Simulation summary

interstitial H near the interface of SiO2 on Si0.75Ge0.25(110) strained to Si, 4.3 Å inside a-SiO2 from interface 1, Si coordination number 1 (q = +1) and 1 (q = -1)
functional: r2SCAN
remark: one site in one model; shallow levels aren't counted; its rebonding leaves an atom further out short of a bond
stable charge with the Fermi level at the VBM of Si0.75Ge0.25: 1 e
stable charge with the Fermi level at the CBM of Si0.75Ge0.25: -1 e